Simulation summary

cubic YbB$_{6}$ (ytterbium hexaboride) (#221) by r2SCAN => ratio of bulk modulus to shear modulus 1.79, speed of sound (longitudinal) 7.02 km/s, transverse sound velocity 3.97 km/s, v$_{m}$ 4.42 km/s, Θ$_{D}$ 612 K, minimum lattice contribution to the thermal conductivity 1.8 W/m-K [expt.: Debye temperature 265 K (298 K, from elastic constants, derived from measured elastic constants)]
cubic ZnSi$_{64}$ (#215) by r2SCAN => ratio of bulk modulus to shear modulus 1.61, speed of sound (longitudinal) 8.52 km/s, transverse sound velocity 4.96 km/s, v$_{m}$ 5.50 km/s, Θ$_{D}$ 604 K, minimum lattice contribution to the thermal conductivity 1.4 W/m-K
tetragonal Cu$_{2}$MgO$_{4}$ (#141) by r2SCAN => ratio of bulk modulus to shear modulus 2.81, speed of sound (longitudinal) 5.17 km/s, transverse sound velocity 2.54 km/s, v$_{m}$ 2.85 km/s, Θ$_{D}$ 379 K, minimum lattice contribution to the thermal conductivity 1.1 W/m-K
SrAg2AlS4 (I222) by r2SCAN (remark: metallic, and in good metals electrons carry most of the heat) => ratio of bulk modulus to shear modulus 2.51, speed of sound (longitudinal) 4.48 km/s, transverse sound velocity 2.29 km/s, v$_{m}$ 2.56 km/s, Θ$_{D}$ 274 K, minimum lattice contribution to the thermal conductivity 0.65 W/m-K
GdTa3O9 (P21/m) by r2SCAN => ratio of bulk modulus to shear modulus 1.59, speed of sound (longitudinal) 5.62 km/s, transverse sound velocity 3.29 km/s, v$_{m}$ 3.65 km/s, Θ$_{D}$ 467 K, minimum lattice contribution to the thermal conductivity 1.3 W/m-K
tetragonal LaAgBiO (#129) by r2SCAN (remark: metallic, and in good metals electrons carry most of the heat) => ratio of bulk modulus to shear modulus 2.75, speed of sound (longitudinal) 3.32 km/s, transverse sound velocity 1.64 km/s, v$_{m}$ 1.84 km/s, Θ$_{D}$ 191 K, minimum lattice contribution to the thermal conductivity 0.45 W/m-K
monoclinic V$_{2}$Pd$_{6}$Au (#12) by r2SCAN (remark: metallic, and in good metals electrons carry most of the heat) => ratio of bulk modulus to shear modulus 2.53, speed of sound (longitudinal) 4.77 km/s, transverse sound velocity 2.43 km/s, v$_{m}$ 2.72 km/s, Θ$_{D}$ 329 K, minimum lattice contribution to the thermal conductivity 0.88 W/m-K
tetragonal ScMg$_{2}$SnC (#123) by r2SCAN (remark: metallic, and in good metals electrons carry most of the heat) => ratio of bulk modulus to shear modulus 1.47, speed of sound (longitudinal) 6.22 km/s, transverse sound velocity 3.72 km/s, v$_{m}$ 4.12 km/s, Θ$_{D}$ 470 K, minimum lattice contribution to the thermal conductivity 1.1 W/m-K
YPd2Al2 (P4/nmm) by r2SCAN (remark: metallic, and in good metals electrons carry most of the heat) => ratio of bulk modulus to shear modulus 5.26, speed of sound (longitudinal) 4.73 km/s, transverse sound velocity 1.84 km/s, v$_{m}$ 2.09 km/s, Θ$_{D}$ 236 K, minimum lattice contribution to the thermal conductivity 0.67 W/m-K
hexagonal Zr$_{5}$Pb$_{3}$P (#193) by r2SCAN (remark: metallic, and in good metals electrons carry most of the heat) => ratio of bulk modulus to shear modulus 1.64, speed of sound (longitudinal) 4.61 km/s, transverse sound velocity 2.68 km/s, v$_{m}$ 2.97 km/s, Θ$_{D}$ 316 K, minimum lattice contribution to the thermal conductivity 0.71 W/m-K
tetragonal Y$_{2}$Au$_{3}$Zn$_{4}$Ga (#115) by r2SCAN (remark: metallic, and in good metals electrons carry most of the heat) => ratio of bulk modulus to shear modulus 5.05, speed of sound (longitudinal) 3.63 km/s, transverse sound velocity 1.44 km/s, v$_{m}$ 1.63 km/s, Θ$_{D}$ 182 K, minimum lattice contribution to the thermal conductivity 0.51 W/m-K
monoclinic C$_{14}$H$_{10}$Cl$_{4}$ (#4) by r2SCAN+rVV10 => ratio of bulk modulus to shear modulus 2.52, speed of sound (longitudinal) 3.14 km/s, transverse sound velocity 1.60 km/s, v$_{m}$ 1.79 km/s, Θ$_{D}$ 236 K, minimum lattice contribution to the thermal conductivity 0.69 W/m-K
BaGaO(BO3) (Pccn) by r2SCAN => ratio of bulk modulus to shear modulus 3.19, speed of sound (longitudinal) 4.75 km/s, transverse sound velocity 2.23 km/s, v$_{m}$ 2.51 km/s, Θ$_{D}$ 299 K, minimum lattice contribution to the thermal conductivity 0.82 W/m-K
triclinic LaNbO$_{3}$(TeO$_{3}$) (#2) by r2SCAN => ratio of bulk modulus to shear modulus 2.17, speed of sound (longitudinal) 5.07 km/s, transverse sound velocity 2.71 km/s, v$_{m}$ 3.03 km/s, Θ$_{D}$ 369 K, minimum lattice contribution to the thermal conductivity 0.98 W/m-K
tetragonal CaRhCuGe$_{2}$ (#119) by r2SCAN (remark: metallic, and in good metals electrons carry most of the heat) => ratio of bulk modulus to shear modulus 2.51, speed of sound (longitudinal) 4.76 km/s, transverse sound velocity 2.43 km/s, v$_{m}$ 2.72 km/s, Θ$_{D}$ 311 K, minimum lattice contribution to the thermal conductivity 0.79 W/m-K
orthorhombic Ir$_{5}$In$_{3}$ (#65) by r2SCAN (remark: metallic, and in good metals electrons carry most of the heat) => ratio of bulk modulus to shear modulus 2.64, speed of sound (longitudinal) 4.52 km/s, transverse sound velocity 2.27 km/s, v$_{m}$ 2.54 km/s, Θ$_{D}$ 300 K, minimum lattice contribution to the thermal conductivity 0.79 W/m-K